* ZrSiO4 (I41/amd), F on O's site next to P on Si's site, charge +1, spin 1/2, about Cs symmetry, nucleus: Zr with 7 O at 2.11 to 2.27 Å and 1 F at 2.23 Å, 3.53 Å from the atom with the most spin: hybrid DFT (HSE06) (remark: this charge is never the stable one; the isotropic part is numerically unsure by about 3 MHz; the isotropic part lacks core polarization) isotropic hyperfine parameter a for zirconium-91 -9.78 MHz
* ordered Hf0.5Zr0.5O2 (Pc, No. 7), complex of a Ta atom occupying a Hf lattice site and an Al atom occupying a Hf lattice site, polar orthorhombic phase, Hf and Zr in alternate (001) planes, charge +1, spin 1/2, about C1 symmetry, nucleus: Zr with 7 O at 2.01 to 2.37 Å, 2.37 Å from the atom with the most spin: PBEsol on HSE06 geometries (remark: the isotropic part is numerically unsure by about 3 MHz; the isotropic part lacks core polarization) isotropic hyperfine parameter a for zirconium-91 2.75 MHz
* wurtzite aluminum nitride (P63mc, No. 186), complex of a native N interstitial and a Zr atom occupying an Al lattice site, charge +1, spin 1/2, about C1 symmetry, nucleus: Zr with 6 N at 2.03 to 2.66 Å, part of the defect, 2.06 Å from the atom with the most spin: PBEsol on HSE06 geometries (remark: the isotropic part is numerically unsure by about 3 MHz; the isotropic part lacks core polarization) isotropic hyperfine parameter a for zirconium-91 8.80 MHz
* baddeleyite (zirconia), complex of a C atom occupying an O lattice site and a C atom occupying an O lattice site, charge +1, spin 1/2, on the O site with 3 Zr at a mean 2.09 Å and the O site with 3 Zr at a mean 2.09 Å, about C1 symmetry, nucleus: Zr with 6 O at 2.04 to 2.29 Å and 1 C at 2.36 Å, 3.27 Å from the atom with the most spin: hybrid DFT (HSE06) (remark: hardly checked against measurements for such a metal; much of the isotropic part may be the PAW potential's error; the isotropic part is numerically unsure by about 3 MHz; the orbital term is left out, and may be large; the isotropic part lacks core polarization) isotropic hyperfine parameter a for zirconium-91 -24.2 MHz
* monoclinic hafnium oxide, complex of a Zr atom occupying a Hf lattice site and a Ti atom occupying a Hf lattice site, charge +1, spin 1/2, about C1 symmetry, nucleus: Zr with 7 O at 2.03 to 2.24 Å, part of the defect, 2.24 Å from the atom with the most spin: DD-PBE0 on HSE06 geometries (remark: hardly checked against measurements for such a metal; the isotropic part is numerically unsure by about 3 MHz; the isotropic part lacks core polarization) isotropic hyperfine parameter a for zirconium-91 7.94 MHz
* alpha-alumina (R-3c, No. 167), complex of a Zr atom occupying an Al lattice site and a Mg atom occupying an Al lattice site, charge -1, spin 1/2, about C1 symmetry, nucleus: Zr with 6 O at 1.97 to 2.21 Å, part of the defect and with the most spin: DD-PBE0 on HSE06 geometries (remark: hardly checked against measurements for such a metal; much of the isotropic part may be the PAW potential's error; the isotropic part is numerically unsure by about 3 MHz; the orbital term is left out, and may be large; the isotropic part lacks core polarization) isotropic hyperfine parameter a for zirconium-91 164 MHz